Computed values

With ωB97M-V//ωB97X-D3(BJ), we obtain for gaseous Rh(CH3N(CH3)NH)Cl2 a spin-state energy of the triplet with respect to the singlet of 25.7 kJ mol⁻¹.